Calculated properties

hybrid DFT (HSE06) predicts that a neutral In-on-As antisite in In$_{4}$GaNAs$_{4}$ (space group No. 82) (simulation box of 30 atoms) has a calculated highest occupied to lowest unoccupied eigenvalue gap of 0.075 eV.

hybrid DFT (HSE06) gives S incorporated on the F sublattice in cubic Fr₂NaRhF₆ (space group No. 225) (1 in 18) a calculated highest occupied to lowest unoccupied eigenvalue gap of 0.000 eV.

hybrid DFT (HSE06) predicts that a substitutional P impurity at the Te site (3-fold site) in AgInZrTe$_{3}$ (space group No. 2) (1-in-18 replacement) has a calculated highest occupied to lowest unoccupied eigenvalue gap of 0.000 eV.

vdW-DF2 predicts that a substitutional Bi impurity at the Se site (next to 3 Ga) in a sheet of GaAlSe$_{2}$ (25% Bi doping) has a calculated highest occupied to lowest unoccupied eigenvalue gap of 0.000 eV.

r²SCAN+D3(BJ) predicts that Sc$_{6}$Cu$_{2}$O (space group No. 14) has a calculated highest occupied to lowest unoccupied eigenvalue gap of 0.000 eV.

DFT (LDA) gives a substitutional Si impurity at the Se site (site 2 of 2) in γ-gallium monoselenide (1-in-14 replacement) a calculated highest occupied to lowest unoccupied eigenvalue gap of 0.114 eV.

hybrid DFT (HSE06) gives a neutral vacancy on the Ge sublattice (site 1 of 2) in YGe$_{2}$TaO$_{8}$ (space group No. 119) (simulation box of 36 atoms) a calculated highest occupied to lowest unoccupied eigenvalue gap of 2.563 eV, a total magnetization of the cell of 4 μB and a largest single-site spin moment (m$_{max}$) of 0.716 μB.

r²SCAN+D3(BJ) predicts that Se substituting for Ru in B20 RuGe (space group P213) (1 in 16) has a calculated highest occupied to lowest unoccupied eigenvalue gap of 0.000 eV.

hybrid DFT (HSE06) predicts that a substitutional Si impurity at the P site (site 5 of 5) in In$_{4}$Al$_{2}$P$_{5}$Sb (space group No. 1) (1-in-10 replacement) has a calculated highest occupied to lowest unoccupied eigenvalue gap of 0.000 eV.

DD-RSH-CAM predicts that a substitutional Au impurity at the Al site in calcium titanate-type magnesium aluminium oxide (1-in-12 replacement) has a calculated highest occupied to lowest unoccupied eigenvalue gap of 3.935 eV.

DFT (LDA) predicts that SnSiTe$_{3}$ (space group No. 2) has a calculated highest occupied to lowest unoccupied eigenvalue gap of 0.000 eV.

DD-RSH-CAM gives a substitutional Fe impurity at the vanadium site in Li$_{3}$VOF$_{5}$ (space group No. 1) (1-in-4 replacement) a calculated highest occupied to lowest unoccupied eigenvalue gap of 7.572 eV, a total magnetization of the cell of 7 μB and a largest single-site spin moment (m$_{max}$) of 4.138 μB.

hybrid DFT (HSE06) predicts that a neutral native Mn interstitial in SrMnTeO$_{6}$ (space group No. 149) (simulation box of 27 atoms) has a calculated highest occupied to lowest unoccupied eigenvalue gap of 0.000 eV, a total magnetization of the cell of 16 μB and a largest single-site spin moment (m$_{max}$) of 4.313 μB.

DD-RSH-CAM gives a substitutional In impurity at the Ge site in clinopyroxene CaZnGe$_{2}$O$_{6}$ (space group No. 15) (1-in-8 replacement) a calculated highest occupied to lowest unoccupied eigenvalue gap of 3.760 eV, a total magnetization of the cell of 1 μB and a largest single-site spin moment (m$_{max}$) of 0.839 μB.

hybrid DFT (HSE06) predicts that a substitutional B impurity at the C site in LiCO$_{2}$ (space group No. 14) (1-in-8 replacement) has a calculated highest occupied to lowest unoccupied eigenvalue gap of 2.394 eV, a total magnetization of the cell of 1 μB and a largest single-site spin moment (m$_{max}$) of 0.208 μB.

DFT (r2SCAN) predicts that a substitutional Cl impurity at the O site (6-fold site) in Ba$_{2}$Lu$_{2}$O$_{5}$ (space group No. 123) (1-in-20 replacement) has a calculated highest occupied to lowest unoccupied eigenvalue gap of 0.000 eV.

DFT (r2SCAN) predicts that a substitutional Ag impurity at the Cd site in CdSnPSb (space group No. 9) (25% Ag doping) has a calculated highest occupied to lowest unoccupied eigenvalue gap of 0.000 eV.

DFT-PBEsol gives a substitutional Ga impurity at the Al site (site 3 of 4) in In$_{3}$Al$_{4}$AsSb$_{6}$ (space group No. 8) (1-in-12 replacement) a calculated highest occupied to lowest unoccupied eigenvalue gap of 0.000 eV.

GW (G0W0@r²SCAN) gives a substitutional Cr impurity at the vanadium site in calcium metavanadate (space group No. 12) (1-in-6 replacement) a calculated highest occupied to lowest unoccupied eigenvalue gap of 3.028 eV.

r²SCAN+D4 gives Hg$_{3}$Zn$_{3}$S$_{2}$Se$_{4}$ (space group No. 156) a calculated highest occupied to lowest unoccupied eigenvalue gap of 0.158 eV.

AM05 gives Te substituting for Sb in In4P3Sb (space group P1) (1 in 4) a calculated highest occupied to lowest unoccupied eigenvalue gap of 0.000 eV.

hybrid DFT (HSE06) gives a substitutional N impurity at the O site (next to 3 Zr) in lead(II) zirconate (space group No. 14) (1-in-24 replacement) a calculated highest occupied to lowest unoccupied eigenvalue gap of 2.202 eV, a total magnetization of the cell of 1 μB and a largest single-site spin moment (m$_{max}$) of 0.703 μB.

r²SCAN+D3(BJ) predicts that a neutral vacancy on the Sb sublattice (3-fold site) in Ba$_{3}$Sc$_{2}$Sb$_{4}$ (space group No. 12) (simulation box of 36 atoms) has a calculated highest occupied to lowest unoccupied eigenvalue gap of 0.144 eV.

BEEF-vdW predicts that a substitutional Ga impurity at the vanadium site in MgVO$_{3}$ (space group No. 63) (1-in-6 replacement) has a calculated highest occupied to lowest unoccupied eigenvalue gap of 0.000 eV.

DFT (r2SCAN) predicts that a substitutional Bi impurity at the Te site in chalcopyrite copper indium ditelluride (25% Bi doping) has a calculated highest occupied to lowest unoccupied eigenvalue gap of 0.000 eV.

r²SCAN+D3(BJ)-ATM gives a substitutional F impurity at the O site in antiperovskite Sr$_{3}$SnO (1-in-7 replacement) a calculated highest occupied to lowest unoccupied eigenvalue gap of 0.000 eV.

HISS predicts that 3R graphite (carbon) (remark: doubtful: the k-points may have missed a band edge, or a crossing of bands) has a calculated highest occupied to lowest unoccupied eigenvalue gap of 0.047 eV.

TM gives a substitutional Bi impurity at the Sn site (site 1 of 3) in Sn$_{3}$Ge$_{11}$Si$_{2}$ (space group No. 156) (1-in-9 replacement) a calculated highest occupied to lowest unoccupied eigenvalue gap of 0.000 eV.

WC gives NbGa$_{5}$Se$_{9}$ (space group No. 1) (middle impurity pair) a calculated highest occupied to lowest unoccupied eigenvalue gap of 0.067 eV.

hybrid DFT (HSE06) predicts that a substitutional W impurity at the vanadium site in zircon-type bismuth vanadium tetraoxide (12.5% W doping) has a calculated highest occupied to lowest unoccupied eigenvalue gap of 2.102 eV, a total magnetization of the cell of 1 μB and a largest single-site spin moment (m$_{max}$) of 0.770 μB.

DFT-PBEsol predicts that a substitutional Ba impurity at the Ti site in cubic titanium disulphide (1-in-16 replacement) has a calculated highest occupied to lowest unoccupied eigenvalue gap of 0.000 eV.

hybrid DFT (HSE06) predicts that a substitutional Sb impurity at the Bi site in La$_{5}$Rh$_{2}$Bi (space group No. 69) (1-in-4 replacement) has a calculated highest occupied to lowest unoccupied eigenvalue gap of 0.000 eV.